reactant complex of the gas-phase abstraction Pt(CH3)2(cod) + O → Pt(CH2)(CH3)(cod) + OH, triplet; cod: 1,5-cyclooctadiene | ωB97M-V//ωB97X-D3(BJ) (remark: not checked against measurements) | enthalpy at 298 K relative to the separated reactants -73.8 kJ/mol
initially clean buckled-dimer Si(100)-p(2×2) with 13.5 F atoms added per nm², one impact of a neutral 50 eV Ar atom, incident along the normal, on a line that passes 1.99 Å from F 0.9 Å above the top and 1.23 Å from F 0.2 Å below the top, slab at 0 K | r2SCAN meta-GGA (remark: not checked against measurements; a longer run might end differently; one trajectory, not a mean) | lasting energy change (of the relaxed slab holding the Ar and whatever left it, at rest, over the untouched slab and the free projectile) 6.31 eV
amorphous In-Ga-Zn oxide (In:Ga:Zn = 3:1:2), O atom (neighbours Ga at 1.90 Å (which has 4 O), Zn at 1.94 Å (4 O), Ga at 2.13 Å (5 O), Ga at 2.30 Å (4 O); 2.84 Å from the defect) at an O vacancy with one H 2.7 Å away (charge 0; as H on metal; the missing O was bonded to 1 In, 1 Ga and 2 Zn; the metals nearest to the vacant site are Ga at 1.7 Å, In at 2.0 Å, Zn at 2.8 Å, Zn at 3.0 Å and Zn at 3.0 Å) | r2SCAN meta-GGA (remark: a learned potential made the glass; it may ionize in a larger cell; this form is never the stable one in HSE06) | net s spin on the atom (in its PAW sphere) 0.004 electrons | net p spin on the atom (in its PAW sphere) 0.056 electrons
boron nitride (space group F-43m, No. 216), B-site Cu, charge +1, spin 3/2, about Td symmetry | r2SCAN on HSE06 geometries | net spin on all the B atoms -0.01 electrons | net spin on all the Cu atoms 0.83 electrons | net spin on all the N atoms 2.18 electrons
indium zinc oxide (amorphous, 1 In per 2 Zn), O atom (bonded to 2 In and 1 Zn; to 2 In and 2 Zn without the defect; 2.94 Å from the defect) at interstitial H (charge -1; as a hydroxyl; nearest metals Zn at 2.5 Å, Zn at 2.5 Å, In at 2.7 Å, In at 2.9 Å and Zn at 3.0 Å) | LAK on r2SCAN geometries (remark: such values missed their lab check; a learned potential made the glass; it may ionize in a larger cell; metals trap two of the electrons, and in HSE06 such forms are almost never as stable as charge +1; includes a lasting rearrangement of the glass) | quadrupole coupling C_Q of ¹⁷O 3.28 MHz
gas-phase proton-transfer reaction SiF4 + HN(CH3)2 → SiF3N(CH3)2 + HF | r2SCAN-D4//ωB97X-D3(BJ) | reaction enthalpy at 298 K 69.1 kJ/mol
cadmium(II) telluride (space group F-43m, No. 216), Al on Cd's site at the Te core of the Frank partial of interstitial type, b = 1/3⟨111⟩, line direction ⟨110⟩, stacking fault on (111), lowest-energy core structure found, one defect per 18.5 Å of dislocation line | HSE06 on r2SCAN geometries (remark: the same calculation in r2SCAN missed its lab check in Si; includes the potential of a charged line, which depends on the cell) | binding energy to the dislocation (positive if they attract, Fermi level 0.33 eV above the valence band) 0.41 eV | binding energy to the dislocation (positive if they attract, Fermi level 1.44 eV above the valence band) 1.17 eV
gas-phase ion-pair formation e⁻ + CrO2H(NMe2) → CrO2(NMe2)⁺ + H⁻ + e⁻ | CCSD(T)//ωB97X-D3(BJ) (remark: not checked against measurements; some of this molecule's thresholds have a large triples correction) | thermochemical threshold energy at 0 K 10.91 eV
bixbyite diindium trioxide, interstitial Ni atom (Ni_i), q = +2, S = 2/2, without phonon–carrier scattering, n_def = 1×10²⁰ cm⁻³ | HSE06 (partly with r2SCAN force constants) + T-matrix and Boltzmann transport (remark: the same calculation in r2SCAN missed its lab check on dopants that give free carriers; the defect's scattering is probably a little low; leaves out scattering by the defect's spin or reorientation) | lattice thermal conductivity at 300 K (free paths limited by boundaries to 20 nm) 3.29 W/(m K) | lattice thermal conductivity at 300 K (free paths limited by boundaries to 100 nm) 5.23 W/(m K) | lattice thermal conductivity at 300 K (free paths limited by boundaries to 1000 nm) 8.66 W/(m K)
Si–N bond cleavage by aqueous H2F3⁻ in the silicon nitride cluster model Si(NHSiH3)F2-NHSiH3, associative pathway, 3 additional explicit waters, etchant concentration 1 mol/L | ωB97M-V/C-PCM//B3LYP-D4 (remark: this method missed its lab check; no saddle was found, so a constrained structure stands in for it) | Gibbs energy of the fifth transition state relative to the separated reactants (Si-N breaks, 25 °C) -20.4 kJ/mol
single NbOBr2 sheet adopting the NbOI2 crystal structure, biaxially strained by -1%, initialized in a polar state and then relaxed | DFT-LDA (remark: not checked against measurements; it has no polar well) | valence band maximum relative to the vacuum above -5.859 eV | conduction band minimum relative to the vacuum above -5.166 eV
m-zirconium(IV) oxide, Y–vacancy complex (Y_Zr–V_O), ground-state configuration in each charge state | HSE06 hybrid DFT (remark: its two charges lie on unlike sites or axes; not checked against measurements) | transition level above valence band (+1/0) 3.89 eV | pressure coefficient of the transition level's height above the valence band (+1/0) -5 meV/GPa | pressure coefficient of the transition level's depth below the conduction band (+1/0) 2 meV/GPa
α-cristobalite SiO2(101) at a hydroxyl coverage of 4.9 nm⁻² (one OH per silanol Si), reaction Y-O-H* + ZrCl4 → Y-O-ZrCl3* + HCl (next cycle's ligand exchange; following O-H* + YCp3 → O-Y(C5H5)2* + CpH and then O-Y(C5H5)2* + H2O → O-Y(C5H5)(OH)* + CpH and then O-Y(C5H5)(OH)* + H2O → O-Y(OH)2* + CpH; the grafted Y is bonded to three O and one OH of the surface), slab area 1.63 nm² per cell | transition-state theory on rev-vdW-DF2//r2SCAN+rVV10 (remark: r2SCAN+rVV10 missed its lab check on barriers; a surface group had already gained or lost an atom, unlike in the equation; the products lie above the transition state; the starting fragment isn't quite the equation's) | log10 of the rate constant of crossing the barrier in s⁻¹ (from the adsorbed state, 100 °C) -0.9 | log10 of the rate constant of crossing the barrier in s⁻¹ (from the adsorbed state, 200 °C) 1.9 | log10 of the rate constant of crossing the barrier in s⁻¹ (from the adsorbed state, 300 °C) 3.7 | log10 of the rate constant of crossing the barrier in s⁻¹ (from the adsorbed state, 400 °C) 5.0
hafnium zirconate (space group Pc, No. 7), Y–H complex (Y_Hf–H_i), polar orthorhombic phase, Hf and Zr in alternate (001) planes, charge +1, spin 1/2, about C1 symmetry, nucleus: Zr with 7 O at 2.09 to 2.27 Å, 2.11 Å from the atom with the most spin | PBEsol on HSE06 geometries (remark: the isotropic part lacks core polarization) | axial ⁹¹Zr hyperfine coupling b (A∥ = a + 2b) 0.21 MHz
gas-phase dissociative electron attachment e⁻ + Cu(OH)(iPr-amd) → Cu(OH) + iPr-amd⁻, iPr-amd: N,N'-diisopropylacetamidinato | ωB97M-V//ωB97X-D3(BJ) (remark: not checked against measurements) | thermochemical threshold energy at 0 K 0.87 eV
bare β-Ga2O3(010), etch step Cl2(g) → Cl (on 1 O) + Cl (on 2 Ga), with the surface's O-Ga formed (Cl2 breaking its Cl-Cl bond), 1.37 nm² cell | transition-state theory on rev-vdW-DF2//r2SCAN+rVV10 (remark: not checked against measurements; the surface is metastable, as it has a lower form) | log10 of the rate constant of crossing the barrier in s⁻¹ (from the adsorbed state, 25 °C) 10.5 | log10 of the rate constant of crossing the barrier in s⁻¹ (from the adsorbed state, 250 °C) 11.2 | log10 of the rate constant of crossing the barrier in s⁻¹ (from the adsorbed state, 600 °C) 11.5